Task: estimate the HSE06 ΔSCF on r2SCAN+rVV10 geometries result for a surface Hf atom (bonded to 3 O and 4 F, and to O of the adsorbate; 2.2 Å below the adsorbate-free surface's top heavy atom) beside intact adsorbed dicobalt hexacarbonyl tert-butylacetylene on fluorinated monoclinic HfO2(-111), with 18.3 F per nm² (coverage 0.76 per nm²) (remark: its lab check passed, but had no case like this; the surface is metastable, as it has a lower form; a bond of the surface opens; less sure, as electrons probably drifted into a level that the hole pulls down; less sure for a transition metal in a compound).
Answer: ΔBE(Hf 4f7/2) vs. the substrate peak 0.99 eV